Simulation summary

ordered Mg0.5Cd0.5At2 (P2221, orthorhombic), 4/4 SL / HSE06 hybrid DFT / volumetric mass density 5.559 g/cc / average nearest-neighbor distance ⟨dNN⟩ 2.869 Å / lattice parameter a 6.891 Å / length of lattice vector b 24.58 Å / length of lattice vector c 6.889 Å / average nearest-neighbor distance around Mg (CN = 4) 2.844 Å
Ba3STe2 (P-3m1) / HSE06 hybrid DFT / volumetric mass density 4.873 g/cc / average nearest-neighbor distance ⟨dNN⟩ 3.381 Å / lattice parameter a 4.812 Å / length of lattice vector c 11.88 Å / average nearest-neighbor distance around Te (CN = 6) 3.481 Å